DFT results

fcc lead (110)/cubic silver phosphate (110); r2SCAN+rVV10 with HSE06 band edges (remark: this method failed a lab check: a barrier's change between two metals on one substrate); electron Schottky barrier 0.239 eV; hole Schottky barrier 1.53 eV
cubic titanium carbide (100)/cubic aluminum arsenide (110); r2SCAN+rVV10 with HSE06 band edges (remark: this method failed a lab check: a barrier's change between two metals on one substrate); electron Schottky barrier 0.558 eV; hole Schottky barrier 1.42 eV
Pm-3m NdCd(100) on Pbcn Rh2O3(100); r2SCAN+rVV10 with HSE06 band edges (remark: this method failed a lab check: a barrier's change between two metals on one substrate; 4f levels left out); electron Schottky barrier 0.791 eV; hole Schottky barrier 1.77 eV
tetragonal niobium tetratelluride (100)/cubic gallium nitride (110); r2SCAN+rVV10 with HSE06 band edges (remark: this method failed a lab check: a barrier's change between two metals on one substrate); electron Schottky barrier 1.64 eV; hole Schottky barrier 1.36 eV
pyrite-type copper disulfide (100)/cubic strontium titanate (100); r2SCAN+rVV10 with HSE06 band edges (remark: this method failed a lab check: a barrier's change between two metals on one substrate); electron Schottky barrier 1.97 eV; hole Schottky barrier 1.37 eV
Heusler Co₂FeSi (110)/cubic Cu₃VS₄ (110); r2SCAN+rVV10 with HSE06 band edges (remark: this method failed a lab check: a barrier's change between two metals on one substrate); electron Schottky barrier 0.814 eV; hole Schottky barrier 1.19 eV
Heusler Co₂MnSn (110)/cubic aluminum arsenide (110); r2SCAN+rVV10 with HSE06 band edges (remark: this method failed a lab check: a barrier's change between two metals on one substrate); electron Schottky barrier 0.440 eV; hole Schottky barrier 1.54 eV
P63/mmc Ta3AlC2(0001) on Pmc21 AlGaN2(010) [wurtzite (10-10)]; r2SCAN+rVV10 with HSE06 band edges (remark: this method failed a lab check: a barrier's change between two metals on one substrate); electron Schottky barrier 1.95 eV; hole Schottky barrier 2.44 eV